Within r²SCAN, the (110) facet of rutile (TiO2) (6.5 Å thick film) is found to have an electron affinity of 5.00 eV. As measured, TiO2 (rutile, P42/mnm) has an electron affinity of 3.9 eV (approximate).
Within LDA, a neutral In-on-P antisite in In3GaPAs3 (R3m) (32-atom cell, from the pure elements) (remark: doubtful: it includes the strain energy of another functional's geometry) is found to have a formation energy of 1.18 eV.
Within PBEsol, Nb_W (site 2 of 3) in WMoSi4 (P2, no. 3) (1 in every 6 substituted) is found to have a substitution energy of -0.93 eV.
Within PBEsol, GeSiC (P3m1, no. 156) is found to have a volume of 13.8 Å³ per atom.
Within PET-OMat-S (machine-learned potential), CoNiAl2 (I4/mmm) is found to have a lowest optical phonon at the zone centre (negative if imaginary) of 168.8 cm⁻¹.
Within PBE+D3(BJ), neutral V_S (next to 2 Nb and 1 Sn) in NbSnS4 (P2/m, no. 10) (24 atoms per supercell, pure elements as reference) is found to have a formation energy of 1.50 eV.
The (100) facet of LaPd2Sb2 (P4/nmm, no. 129) (6.9 Å thick film) was studied in PET-OMAD-S (machine-learned potential), where its surface energy equals 0.76 J/m².
Within PBE, the (010) facet of HfZrO4 (Pmmn, no. 59) (7.2 Å thick film) is found to have an ionization potential of 5.94 eV.
Within PBE, Mg_Ga in zinc blende GaP (25% Mg substitution) (remark: doubtful) is found to have a net spin moment of the cell of 0.307 μB and a largest spin moment on one atom of 0.040 μB.
A sheet of HfSnSe2Te2 (P2/m, no. 10) (number of layers: 2) was studied in rVV10, where its cleavage energy equals 0.36 J/m².
A (111) film of Mo (about 8 Å thick, with Fe for the outermost Mo) was studied in AM05, where its density of states within about 0.2 eV of the Fermi level equals 0.762 states/eV per atom, its spin polarisation near the Fermi level equals -12.64 % and its largest spin moment on one atom equals 2.127 μB.
Sc2InGaO6 (P-3m1) was studied in HSE06, where its calculated widest gap near the Fermi level equals 3.511 eV and its calculated gap between filled and empty levels equals 3.511 eV.
The (100) facet of Ga2AlAs2Sb (Pmn2_1, no. 31) (4.1 Å thick film) was studied in HSE06@PBE, where its ionization potential equals 5.56 eV.
Within r²SCAN, AgTlI2 (I4/mcm, no. 140) (remark: doubtful: it includes the strain energy of another functional's geometry) is found to have a formation energy of -0.63 eV per atom.
Within SevenNet-0 (machine-learned potential), Ba6SiGeO10 (I-42m) is found to have a formation energy of -2.72 eV per atom.
YTaMo2W2 (Imm2, no. 44) was studied in MACE-MPA-0 (machine-learned potential), where its bulk modulus equals 193 GPa.
Within PBE, Ag_Ni (site 2 of 2) in PtNi3Al4 (P4/mmm, no. 123) (8.33% Ag substitution) is found to have a density of states within about 0.4 eV of the Fermi level of 0.396 states/eV per atom.
Zn_Al in AlSb (P3m1, no. 156) (1 in every 18 substituted) was studied in MACE-MPA-0 (machine-learned potential), where its substitution energy equals 0.22 eV.
Within PBEsol, Si_As (site 3 of 3) in In6PAs5 (P2, no. 3) (1 in every 10 substituted) (remark: doubtful: it includes the strain energy of another functional's geometry) is found to have a substitution energy of 1.50 eV.
The (110) facet of rock salt RbH (Fm-3m, no. 225) (6.3 Å thick film) was studied in revPBE+D3(BJ), where its electron affinity equals 0.52 eV.
Within r²SCAN, the (100) facet of Te (Cmmm, no. 65) (4.5 Å thick film) is found to have a work function of 4.37 eV. When Te (hexagonal, P3121) is measured, the work function is 4.95 eV.
Within PBEsol, Se_Br in In2BrI (Amm2, no. 38) (1 in every 6 substituted) is found to have a calculated widest gap near the Fermi level of 0.839 eV and a calculated gap between filled and empty levels of 0.000 eV.
Within PET-OMat-S (machine-learned potential), Bi_Si (site 3 of 4) in SnSi4C5 (R3m, no. 160) (1 in every 16 substituted) is found to have a substitution energy of 4.53 eV.
Pb_Ba in BaTiO3 (Amm2, no. 38) (1 in every 8 substituted) was studied in PBE (remark: doubtful: it includes the strain energy of another functional's geometry), where its substitution energy equals 3.92 eV.
Within LDA, the (11-20) facet of In2PAs (R3m, no. 160) (6.3 Å thick film) is found to have an ionization potential of 5.16 eV.
Within WC, the (001) facet of orthorhombic perovskite MgGeO3 (7.4 Å thick film) is found to have an ionization potential of 6.68 eV.
Within HSE06@PBE, W3MoS2Se6 (Pm) is found to have a calculated widest gap near the Fermi level of 1.240 eV and a calculated gap between filled and empty levels of 1.240 eV.
Within r²SCAN, neutral V_Cd (site 1 of 5) in Cd5ZnSe3Te3 (Cm, no. 8) (36 atoms per supercell, pure elements as reference) is found to have a formation energy of 3.16 eV.
Within HSE06, the (110) facet of Cu4OSe (P-43m, no. 215) (9.9 Å thick film) is found to have a calculated band gap of 0.68 eV.
Within PET-OMat-S (machine-learned potential), Zn2GeSiN4 (Pc) is found to have a formation energy of -0.54 eV per atom.
Within vdW-DF-C09, neutral V_O (4-fold site) in HAlO2 (Cmc2_1, no. 36) (32-atom simulation cell) is found to have a calculated widest gap near the Fermi level of 3.381 eV and a calculated gap between filled and empty levels of 3.381 eV.
Within PBE, a (10-10) film of InSc2N3 (around 11 Å thick, {211} surface in the parent cubic setting, substitutional Sb on the outermost N sites) is found to have a work function of 3.84 eV.